| crystal | space group | system | theory | remark | stretching force constant between N and B (the nearest B) [eV/Å²] | stretching force constant between N and As (the 2 nearest As) [eV/Å²] |
|---|---|---|---|---|---|---|
| cubic BAs | F-43m | interstitial N, charge +1 | r²SCAN | rough, as an atom is too loosely held to be harmonic | 34.9 | 11.2 |